Simulation summary

## Y6ScGaN8 (P2/m), (001) in-plane biaxial strain of -1.5%
GGA-PBEsol results
cell volume per atom: 13.0 Å³/atom